Formula  Space group  System  Theory  Remark  Result
RbNb4Br11 (001) surface  Pmma  outermost layer half a plane of Rb, subsurface Br, from the bulk band edges  r2SCAN+rVV10  -  electron affinity (EA) 3.89 eV
In2AsP  I-42d  (110) surface, ending in In2AsP over In2AsP  r2SCAN+rVV10  -  calculated surface gap 0.59 eV
diamond cubic elemental silicon  Fd-3m  Pd at a substitutional site adjacent to the H interstitial  HSE06  -  transition level ε(0/+) measured from the VBM 0.45 eV; transition level ε(0/+) measured down from the CBM 0.70 eV; transition level ε(-/0) measured from the VBM 0.80 eV; transition level ε(-/0) measured down from the CBM 0.34 eV
SrCaNi(PO4)2 (001) surface  P-1  outermost layer Ni, subsurface O  r2SCAN+U  -  γ_surf 0.62 J/m2
C14 HfAl2 (10-10) surface  P63/mmc  outermost layer half a plane of Al, subsurface 2 Al and Hf2Al  r2SCAN  -  outward shift δz of outer Al atoms with respect to mid-slab -0.24 Å
copper(II) tetracyanonickelate  Cmcm  -  HSE06  -  calculated bandgap in the monolayer limit 4.37 eV
lithium orthothioborate  Pnma  Cr dopant on a Li site, site 8d at 0.17 0.51 0.6, in the growth that favours it most  r2SCAN with HSE06 band edges  further charges may be stable  energy of formation for net charge +2 with the electron chemical potential at the VBM -0.83 eV; energy of formation for net charge +1 with the electron chemical potential at the VBM 0.04 eV; energy of formation for net charge 0 with the electron chemical potential at the VBM 2.30 eV; energy of formation for net charge -1 with the electron chemical potential at the VBM 6.02 eV
Eu(SH)Br  P63mc  -  r2SCAN+rVV10  -  single-layer total magnetization 7 μB per formula unit; geometric thickness of one layer (without vdW radii) 4.32 Å; strain ε of the layer when freed from the bulk -2.0 %; interlayer d-spacing of the bulk 5.71 Å; closest interlayer contact distance 3.05 Å